Task: estimate the r2SCAN+rVV10 result for PbPdO2 (space group Imma).
Answer: theoretical density 9.61 g/cm³, cohesive energy (E_coh) 4.28 eV/atom and DOS(EF) 0.019 per eV per atom

Q: What does r2SCAN give for Hg2In3 (space group #166)?
A: The ΔHf is -0.02 eV/atom.

Task: estimate the r2SCAN result for Re2IrGaGe4 (space group #118).
Answer: cell volume per atom 15.4 Å³/atom

Task: estimate the perturbation theory (r2SCAN) result for AgInSiTe4 (space group #82) (temperature: 900, bands: hse06, carriers: electrons, doping: 19).
Answer: high-frequency dielectric constant ε∞ used in the AMSET calculation 9.3

Task: estimate the r2SCAN result for Ta3Re2Au5 (space group #123).
Answer: cell volume per atom 17.1 Å³/atom

Task: estimate the r2SCAN result for dittmarite-type KMgPO4·H2O.
Answer: theoretical density 2.69 g/cm³, ΔE vs. competing phases -9 meV atom⁻¹ and cohesive energy (E_coh) 4.71 eV/atom

Q: What does PBEsol, with HSE06's band energies give for PrBiO3 (space group R3c)?
A: The acoustic-phonon resistivity share ρac/ρ for electrons (nearest 5%) is 30 %, the electron transport relaxation time τe is 8 fs, the mobility of electrons along the most favourable axis, calculated with full matrix elements is 15 cm²/Vs, the magnitude of the Seebeck coefficient at an electron concentration of 10¹⁸ cm⁻³ in that model is 580 uV/K, the HSE06 electron DOS effective mass is 3.04 m_e and the in-plane (basal) mobility of electrons in a uniaxial crystal is 10 cm²/Vs.

Task: estimate the r2SCAN, harmonic result for Sc4Rh3Ir (space group Im-3m).
Answer: lowest Γ-point optical phonon frequency (r2SCAN, negative if imaginary) 121 cm-1, r2SCAN maximum zone-center phonon frequency without the nonanalytic correction 273 cm-1, lowest cell-doubling phonon frequency (r2SCAN, negative if imaginary) 84 cm-1, r2SCAN most negative phonon frequency (0 if no imaginary modes) 0 cm-1, maximum phonon frequency (r2SCAN) 345 cm-1 and r²SCAN mean phonon frequency 179 cm-1